We ran OFR2 on Ge1 Pt2 Sn1 in Fdd2 (remark: doubtful: it includes the strain energy of another functional's geometry) and found that its energy relative to the ordered Pmmn structure is 10.99 meV/atom.
When NbMoSe4 in Amm2 is calculated with HSE06+D3(BJ) (remark: doubtful: it includes the strain energy of another functional's geometry), the energy relative to the ordered Pmmn structure is 3.029 meV/atom.
When MoNbS4 in Pmma is calculated with PET-OMAD-S (machine-learned potential) (remark: doubtful: it includes the strain energy of another functional's geometry), the energy relative to the ordered Pmmn structure is 0.100 meV/atom.
When O4 Se1 Te1 in Pmm2 is calculated with r²SCAN+D3(BJ) (remark: doubtful: it includes the strain energy of another functional's geometry), the energy relative to the ordered Pmmn structure is 4.782 meV/atom.